Formula & Symmetry & Theory & Remark & E$_{form}$ [eV atom⁻¹] \\
\hline
orthorhombic Hg$_{3}$S$_{2}$Se & Pmn2$_{1}$ & PET-OMAD-S (machine-learned potential) & - & -0.19 \\
monoclinic Ga$_{3}$V$_{2}$ & C2/m & PBEsol & - & -0.19 \\
rhombohedral Ca$_{2}$Se$_{4}$TeZn$_{3}$ & R3m & PET-MAD-S 1.6 (machine-learned potential) & - & -1.14 \\
Ga6Sb3Se2S & C2/m & HSE06 & - & -0.13 \\
monoclinic Cu$_{2}$Na$_{2}$Te$_{4}$Zr & C2/m & MACE-MPA-0 (machine-learned potential) & - & -0.67 \\
Sr4PBiO & I4mm & optPBE-vdW & - & -1.66 \\
orthorhombic N$_{4}$RuTiW$_{2}$ & Pmm2 & LDA & doubtful: it includes the strain energy of another functional's geometry & -1.00 \\
hexagonal NiSbTi & P6$_{3}$mc & PBEsol & - & -0.52 \\
LiSr2NSe & P4/mmm & TPSS & - & -1.18 \\
tetragonal AlCu$_{2}$GaTe$_{4}$ & I$\bar{4}$2m & PBEsol & - & -0.26 \\
orthorhombic C$_{4}$HfTa$_{3}$ & Cmmm & LDA & - & -0.80 \\
trigonal AlCuPt & P$\bar{3}$m1 & HSE06 & - & -0.76 \\
orthorhombic Co$_{3}$InMg$_{2}$ & Cmmm & PET-OMat-S (machine-learned potential) & - & 0.16 \\
trigonal C$_{3}$Nb$_{2}$Ta$_{3}$V & P3m1 & PET-OMat-S (machine-learned potential) & - & -0.55 \\
tetragonal LiNPdSr$_{2}$ & P4/mmm & MS-B86bl & - & -0.37 \\
cubic AlCaGaSr & F$\bar{4}$3m & r2SCAN & - & -0.27 \\